At the transition-state theory on rev-vdW-DF2//r2SCAN+rVV10 level, MoO2Cl2 adsorbed on a full inhibitor layer of methanesulfonic acid (bound by MeSO3H + OH* → CH3SO3* + H2O; 3.4 per nm²), less one molecule per cell, on amorphous SiO2 with 4.1 OH/nm² (A = 1.45 nm² per cell) (remark: not checked against measurements; one patch of a glass that a learned potential made; the slab has a lower form; with estimated vibrations) shows an Arrhenius activation energy of molecular desorption at 400 °C of 0.45 eV, a log10 k_des (k_des in s⁻¹) for desorption of the intact molecule at 250 °C of 12.1 and a log10 k_des (k_des in s⁻¹) for desorption of the intact molecule at 400 °C of 13.1.
At the LC-ωPBE-D3(BJ)/SMD//B3LYP-D4 level, the aqueous cleavage of the Si-O bond of Si(OH)2-O in the ring Si(OH)2O(SiH2O)3 (a cluster model of SiO2) by water (helped by H3PO4) (associative pathway, 3 additional explicit waters, etchant concentration 1 mol/L) (remark: this method missed its lab check; the change with temperature is unreliable) shows a per-bond log10 TST rate (rate in s⁻¹) for 1 M etchant at T = 80 °C of -2.9 and a per-bond log10 TST rate (rate in s⁻¹) for 1 M etchant at T = 160 °C of -2.3.
At the B3LYP-D4/C-PCM level, hydrolytic cleavage of the silicon–oxygen bond of the SiO2 model compound Si(OH)F2-OSi(OH)3 facilitated by aqueous H3PO4 (associative pathway, 3 additional explicit waters, etchant concentration 1 mol/L) (remark: this method missed its lab check) shows a ΔG(lower → upper point) at T = 25 °C using the barrier-determining pair from ωB97M-V of 42.7 kJ mol⁻¹.
At the HSE06-D3(BJ)//r2SCAN+rVV10 level, the etch reaction ZrF4(s) + 2 HBr(g) → ZrF2Br2(g) + 2 HF(g) of solid ZrF4 (space group C2/c) (remark: only r2SCAN+rVV10 has a lab check's verdict) shows an overall reaction energy per atom removed of 2.52 eV.
At the r2SCAN level, a Ga atom (neighbours O at 1.83, 1.89, 1.89 and 2.06 Å; nearest metal In at 2.96 Å; 1.69 Å from the defect) at an O vacancy (charge +1; the missing O was bonded to 3 In and 1 Ga; nearest metals Ga at 1.7 Å, In at 1.9 Å, In at 2.4 Å, In at 3.2 Å and Ga at 3.4 Å) in amorphous indium-gallium oxide (3:1 In:Ga) (remark: not checked against measurements; a learned potential made the glass; it may ionize in a larger cell; this method's Ga and In couplings were 30 to 70% too small in two measured radicals; the isotropic part lacks core polarization; this form is never the stable one in HSE06) shows a ⁶⁹Ga isotropic HFC constant of 789 MHz, a smallest-magnitude principal value of the ⁶⁹Ga hyperfine tensor of 756 MHz, an intermediate-magnitude principal value of the ⁶⁹Ga hyperfine tensor of 758 MHz and a largest-magnitude principal value of the ⁶⁹Ga hyperfine tensor of 852 MHz.
At the a mean-field microkinetic model on r2SCAN+rVV10//rev-vdW-DF2 (worse than guessing on published processes) level, thermal ALD of Mo on Mo(111) using MoCl4 and NH3 (doses: 10 Pa for 2 s then 100 Pa for 10 s, with 5 s purges) (remark: this model missed its lab check; saturation is unsure, as dense layers rebuild the surface) shows a minimum temperature of the ALD window, scanned from 50 to 400 °C of 375 °C and an ALD window upper limit (scan range 50–400 °C) of 400 °C.
At the RPBE//rev-vdW-DF2 level, SiHI2 adsorbed on Mo/Si-terminated tetragonal MoSi2(110) (remark: the same calculation in rev-vdW-DF2 missed its lab check; some starts fell apart, so it may be short-lived) shows a ΔE_f (vs. HI(g), SiH4(g), H2(g)) of -2.54 eV.
At the r2SCAN level, an O atom (bonded to 3 In and 1 Zn at 1.92 to 2.27 Å) in In-Ga-Zn oxide (amorphous, 5:1:3 metal atomic ratio) (undefected host, quenched structure no. 1) (remark: such values missed their lab check; a learned potential made the glass; the sign means little, as η is near 1) shows a nuclear quadrupole coupling constant C_Q of ¹⁷O of 1.46 MHz and a η_Q of 0.91.
At the r2SCAN on r2SCAN+rVV10 geometries level, the 180° wall between polar domains on the (10-10) plane of wurtzite Al0.750Mg0.167Ta0.083N (zigzag IDB*, single disorder realization, 216 sites) (remark: not checked against measurements) shows a DW energy of 180 mJ/m² and a mean ΔE_DW,mig (flat wall, single step) of 329 mJ/m².
According to r2SCAN, the calcium–vacancy complex (Ca_{Ga}–V_{Ga}) in wurtzite GaN (minimum-energy geometry along the jump path) (remark: the pair may not be bound; a rival form or path lies close; not checked against measurements) has an algebraically smallest eigenvalue of P_ij, the elastic dipole tensor, in the -4 charge state with E_F at the valence-band edge (positive if the crystal expands) of 16.8 eV, a middle principal elastic dipole moment at charge -4, Fermi level at VBM (sign convention: positive expands the crystal) of 18.0 eV and an elastic dipole tensor, max. principal value (q = -4, E_F at VBM, > 0 for expansion) of 24.7 eV.
According to PBE0-D4//rev-vdW-DF2, solid Nb(C8H5F3NO)(OiPr)4 (C8H5F3NO has SMILES [O-]C(=Cc1ccccn1)C(F)(F)F) (molecular crystal, space group P21/c, 4 formula units per primitive cell) (remark: the same calculation in rev-vdW-DF2 missed its lab check on differences between like compounds) has a static sublimation energy without vibrational contributions of 118.0 kJ mol⁻¹, a sublimation enthalpy at 298 K from the static energy with a −2RT correction of 113.0 kJ mol⁻¹ and a D4 dispersion contribution to the static sublimation energy of 130.0 kJ mol⁻¹.
At the PBEsol level, wurtzite GaN with Sc on 16.7% of the cation sites ((0001) film at +3% biaxial strain, one quasi-random Ga40Sc8N48 cell, single domain) (remark: not checked against measurements) shows a piezoelectric coefficient e33 of 1.88 C/m², a piezoelectric coefficient e31 of -0.26 C/m², a piezoelectric coefficient e15 of -0.12 C/m² and an e31,f of -1.04 C/m².
According to r2SCAN+rVV10, an antiparallel bilayer of MoSi2N4 in AbBcBbA BaAcAaB stacking (anion positions in capital letters, lowest atomic plane first) (remark: not checked against measurements) has an absolute Γ-point VBM position (referenced to the vacuum above) of -5.418 eV, a layer-resolved VBM weight (layer 1, numbered bottom to top) of 50 %, a layer-resolved VBM weight (layer 2, numbered bottom to top) of 50 %, an E_C(K) − E_vac,top of -3.560 eV, a layer-resolved CBM weight (layer 1, numbered bottom to top) of 50 % and a layer-resolved CBM weight (layer 2, numbered bottom to top) of 50 %.
According to HSE06//r2SCAN+rVV10, Si0.5Ge0.5(100)-(2×1), with one H on each dimer atom, after replacing 4.9 H per nm² by I (1.23 nm² cell) (remark: one random arrangement of the alloy; r2SCAN+rVV10 missed its lab check on level shifts) has a VBM of the upper half of the slab vs. vacuum of -5.95 eV and an E_LUMO − E_vac for the upper half of the slab of -4.21 eV.
At the HSE06 level, Bi on Si's site next to Zn on Si's site in diamond cubic Si (space group Fd-3m) (net spin 1 μB at charge 0 and 0 μB at charge -1) (remark: such energies were too low in their lab check) shows a vertical emission energy for recombination of a conduction band electron with the defect in charge state 0 of 0.71 eV, a vertical optical transition energy for electron ionization at q = -1 of 0.93 eV, a vertical PL energy, valence band hole captured by the defect at q = -1 of 0.21 eV and a vertical photoionisation energy for hole release from charge state 0 of 0.42 eV.
According to PBE0-D3(BJ)//ωB97X-D3(BJ), the gas-phase dissociative electron attachment e⁻ + In(iPr)2 → In(iPr)⁻ + iPr (remark: not checked against measurements) has a thermodynamic energy threshold E_thr at 0 K of 0.40 eV.
According to PBEsol ΔSCF on r2SCAN+rVV10 geometries, an O atom (bonded to H and C, and to Ru of the surface; donating an H bond to O) of intact adsorbed MeOH on (2×2)-O_hcp/Ru(0001) at θ_O = 0.25 (surface coverage 0.99 nm⁻²) (remark: not checked against measurements) has a core-level O 1s binding-energy shift (relative to O bonded to H and C in gaseous MeOH, after adding the adsorbate-free surface's work function) of -0.65 eV.
At the HSE06 ΔSCF on r2SCAN geometries level, a Zn atom (neighbours O at 1.91, 1.97, 1.97 and 2.07 Å; nearest metal In at 2.93 Å; 2.52 Å from the defect) at interstitial H (charge +1; as a hydroxyl; nearest metals Zn at 2.5 Å, Ga at 2.7 Å, In at 2.8 Å, Zn at 2.9 Å and Zn at 3.0 Å) in InGaZnO4 (amorphous, low density, 5.53 g/cm³) (remark: not checked against measurements; a learned potential made the glass; without the cell's charged background, about 0.2 eV higher per unit of positive charge) shows a Zn 2p binding energy relative to the average for zinc in the defect-free film of 0.40 eV.
According to harmonic transition-state theory on r2SCAN+rVV10//rev-vdW-DF2, the surface reaction SiHF2_ads → SiF2_ads + H_ads on single-crystal Rh(211) (remark: the same calculation in rev-vdW-DF2 missed its lab check on barriers; the saddle is mainly another motion than the bond's breaking; the slab's lower magnetic state isn't used) has a base-10 logarithm of the forward reaction rate constant in s⁻¹ at 200 °C of 11.9, a base-10 logarithm of the forward reaction rate constant in s⁻¹ at 300 °C of 11.9, a base-10 logarithm of the forward reaction rate constant in s⁻¹ at 400 °C of 12.0 and a lg(k_rev/s⁻¹) at 300 °C, site-normalised, unit coverages of -0.5.
At the rev-vdW-DF2 level, AlB2 (space group P6/mmm) (remark: not checked against measurements) shows a Gibbs free energy of formation at 200 °C (harmonic approximation) of -0.054 eV per atom, a Gibbs free energy of formation at 300 °C (harmonic approximation) of -0.054 eV per atom and a Gibbs free energy of formation at 400 °C (harmonic approximation) of -0.054 eV per atom.
According to r2SCAN ΔSCF on r2SCAN+rVV10 geometries, an N atom (in C5H9N2, which has no bond to the surface; bonded to 3 C; one of 2 alike) of reacted 1,3-dimethylimidazol-2-ylidene (turned into C5H9N2 (with H from the slab, with no bond to the surface)) on 4H-SiC(0001) surface whose top silicon atoms each carry one chemisorbed OH (surface coverage 1.02 nm⁻²) (remark: not checked against measurements; an idealized termination; other products may be lower) has an initial-state part of the N 1s shift (relative to N bonded to 3 C in gaseous IMe) of 2.76 eV.
According to PBE0-D3(BJ), gaseous IrCl3 has a singlet–triplet energy difference E(S) − E(T) of 20.7 kJ mol⁻¹.
At the a collision-limit estimate on ωB97M(2)//PBE0-D3(BJ) level, the gas-phase reaction GeH3(OiPr) → GeH3 + OiPr (remark: not checked against measurements) shows a maximum possible log10 k∞ at 200 °C, k∞ in s⁻¹ of -22.8, a maximum possible log10 k∞ at 300 °C, k∞ in s⁻¹ of -15.6 and a maximum possible log10 k∞ at 400 °C, k∞ in s⁻¹ of -10.6.
According to r2SCAN, a Ga atom (bonded to 5 O; to 4 O without the defect; 2.95 Å from the defect) at interstitial H (charge -1; as a hydroxyl; nearest metals In at 2.5 Å, In at 2.6 Å, In at 2.6 Å, Ga at 2.9 Å and In at 3.0 Å) in amorphous In-Ga-Zn oxide (In:Ga:Zn = 1:2:1) (remark: such values missed their lab check; a learned potential made the glass; it may ionize in a larger cell; metals trap two of the electrons, and in HSE06 such forms are almost never as stable as charge +1; includes a lasting rearrangement of the glass) has a C_Q (e²qQ/h) of ⁷¹Ga of 24.7 MHz and a η_Q of 0.43.